First-principles data

RPBE run on Al3AuNb2 (space group P6_3/mmc) (remark: +1.99 eV on another face) finished: DFT-RPBE ΔΔE_ads(H − S) = 1.65 eV